First-principles data

[transition-state theory on HSE06-D3(BJ)//r2SCAN+rVV10] surface-hydroxylated (-111)-oriented monoclinic HfO2 carrying 2.3 terminally bound and 2.3 bridged OH per nm², reaction O-[C3H9Si]* + MoCl5 → O-MoCl4* + [C3H9Si]Cl at a full inhibitor layer of (dimethylamino)trimethylsilane (bound by SiMe3(NMe2) + H* → SiC3H9* + C2H7N; 3.1 per nm²), less one molecule per cell,, supercell area 1.31 nm², p_gas = 10 Pa (remark: not checked against measurements; other bonds change too; the reference layer relaxed to a lower form; with estimated vibrations): log10 of the net rate per site in s⁻¹ at 250 °C, for this reaction in the absence of competing ones = 4.0, log10 of the net rate per site in s⁻¹ at 400 °C, for this reaction in the absence of competing ones = 3.4, log10 of the net rate per site in s⁻¹ at 550 °C, for this reaction in the absence of competing ones = 2.5
[r2SCAN+rVV10] pristine (100) surface of TiN, reaction Mo(CO)6 → Mo(CO)5* + CO* at a full inhibitor layer of pyridine (bound by pyridine → C5H4N* + ½ H2; 4.5 per nm²), less one molecule per cell,, lateral cell area: 1.78 nm² (remark: not checked against measurements): E_TS − E(separated reactants) = 0.57 eV, TS energy on the inhibited surface relative to that on the uninhibited surface, each at its best site = 1.65 eV, adsorbed-product state energy with respect to the isolated reactants = -0.28 eV